compound & space group & case & method & remark & result \\
\hline
the reaction CH3CH2CH* → CH3CH2C* + H* on Si-terminated TiSi(210) (axes b < c < a) & - & - & optB88-vdW//rev-vdW-DF2 & the same calculation in rev-vdW-DF2 missed its lab check & activation energy from the adsorbed reactant 0.97 eV \\
aqueous-phase [GeCl(H₂O)₂]+ & - & trigonal-pyramidal coordination, total spin 0 & ωB97M-V/SMD//B3LYP-D4 with no outer waters & - & HOMO energy -10.334 eV; E(LUMO) (may correspond to a diffuse state) 0.589 eV; continuum solvation energy -347.0 kJ/mol; dipole moment μ about the centre of mass 11.30 D \\
the reaction CH4* → CH3* + H* on Rh(111) precovered with 6.0 CH3 per nm² & - & 1.01 nm² cell & rev-vdW-DF2 & not checked against measurements; the search may have missed a lower arrangement of the layer & ΔE of reaction with adsorbates at infinite separation 0.19 eV \\
rutile-structured TiO₂ with Ti-site Ge substitution (3 in 8 f.u.) & - & one quasi-random cell, stress-free, space group C2/m, the ideal rutile cell's axes a ≤ b, single domain at 0 K and fixed strain & r²SCAN+rVV10 with PBEsol's Born charges and ε∞ & this method missed its lab check; undoped rutile TiO2 comes out much too soft & static relative permittivity εr (lowest principal value) 43.1; intermediate principal static dielectric constant 44.2; largest principal zero-frequency dielectric constant 69.8 \\
the gas-phase reaction InCl2(OAc) → InCl2 + OAc & - & - & ωB97M(2)//PBE0-D3(BJ) & not checked against measurements & bond dissociation enthalpy at 298 K 403.5 kJ/mol \\
aqueous cleavage of the Hf-O bond of Hf(OH)3-OTi(OH)3 (a cluster model of doped or mixed HfO2) by H2O2 (keeping its O-O bond) & - & 1 M etchant, 3 more waters treated explicitly, bond from the metal to the incoming group forms first & LC-ωPBE-D3(BJ)/SMD//B3LYP-D4 & this method missed its lab check; the change with temperature is unreliable; the metal has fewer neighbors than in many solids, so may react far more easily than its film; the metal may hold too few waters; ωB97M-V's barriers on metals are below measured ones; forms with a further bridge, which can be much lower, were left out & log₁₀(k_TST/s⁻¹) per bond (80 °C, [etchant] = 1 M) 2.4 \\
freestanding (101)-oriented HfO₂ thin film 8 cation layers thick, cut from the ferroelectric orthorhombic Pca2_1 phase & - & polar axis: c, biaxial strain: +1.5%, adsorbates: none & one-shot HSE06 on r²SCAN+rVV10 orbitals and geometries & not checked against measurements; it may have no barrier to the lower form; only metastable; the k-mesh can miss a band edge & Eea relative to the bulk conduction-band edge (positively polarised face) 0.34 eV; E_vac − E_CBM(bulk) at the negative polar face 2.45 eV \\
electron-induced heterolytic cleavage WHF₂ → WF₂⁺ + H⁻ in the gas phase & - & - & CCSD(T)//ωB97X-D3(BJ) & not checked against measurements; a ground state's spin is unsure & 0 K thermochemical threshold energy 10.33 eV \\
gaseous MoCl4(PMe3) & - & name: tetrachloro(trimethylphosphine)molybdenum & ωB97M-V//ωB97X-D3(BJ) & the singlet is spin-contaminated, so the true gap is probably about twice this & S–T gap E_singlet − E_triplet (without ZPVE) 0.33 eV \\
a free-standing (101) film of 4 cation layers cut from anatase (I41/amd) TiO2 & - & 2×1 cell, with 2 × (O replaced by NH) on each face per 39 Å² cell & one-shot HSE06 on r²SCAN+rVV10 orbitals and geometries & not checked against measurements; sensitive to the arrangement of H; one-shot gaps come out too wide in this compound; the k-mesh can miss a band edge & χ (mean of both faces) 2.99 eV; calculated E_gap (counting any surface states) 3.77 eV \\
Al(CH₃)₂ClI(ads) → Al(CH₃)ClI(ads) + CH₃(ads) on Al-terminated theta-CuAl₂(001) & - & - & rev-vdW-DF2 & this method puts whole depositions too far uphill & ΔE of reaction with adsorbates at infinite separation -0.27 eV \\
bond-breaking attack of aqueous OH⁻ on the Si–Cl bond of a Si(OSiH₃)₃-Cl cluster modeling a residual Cl impurity in SiO₂ & - & 1 M etchant, +3 explicit H2O, direct reaction, no adduct formed & PBE0-D3(BJ)/SMD//B3LYP-D4 & this method missed its lab check & Gibbs free energy barrier at 25 °C (largest rise from the reactants or any preceding minimum) 55.3 kJ/mol; log₁₀(k_TST/s⁻¹) per bond (25 °C, [etchant] = 1 M) 3.1 \\
SrF₂(111) facet & - & reaction Sr* + F* + Hacnac(g) → Sr(acnac)* + HF(g) (acnac = 4-iminopent-2-en-2-olate) at a top Sr atom (originally bonded to 7 F), cell area 1.29 nm² & r²SCAN+rVV10 & not checked against measurements & ΔE of ligand uptake 0.92 eV \\
bixbyite In₂O₃ & No. 206 & defect pair of a Si-for-In substitution and a Si-for-In substitution, q = +2, 6-fold coordinated In site, host In–O bond lengths 2.13–2.23 Å & DFT-r2SCAN & - & mean Bader charge per atom for 2 O atoms lying 1.4 Å from the defect center -1.48 e; atoms-in-molecules (AIM) charge of one oxygen atom 2.4 Å from the defect's center -1.49 e; mean Bader charge per atom for 3 O atoms lying 2.5 Å from the defect center -1.49 e; mean Bader charge per atom for 3 In atoms lying 3.0 Å from the defect center 1.95 e; atoms-in-molecules (AIM) charge of one indium atom 3.1 Å from the defect's center 1.94 e; atoms-in-molecules (AIM) charge of one oxygen atom 3.2 Å from the defect's center -1.26 e \\
the gas-phase dissociation SiCpF → SiF + Cp & - & - & B2GP-PLYP-D3(BJ)//ωB97X-D3(BJ) & not checked against measurements & bond dissociation energy D_0 3.31 eV \\
pre-reactive complex for gas-phase ligand exchange between HfF₄ and Zn(C₂H₅)₂ to form Hf(C₂H₅)F₃ and Zn(C₂H₅)F & - & spin-zero state & ωB97M-V//ωB97X-D3(BJ) & not checked against measurements & enthalpy relative to the separated reactants at 298 K -28.7 kJ/mol \\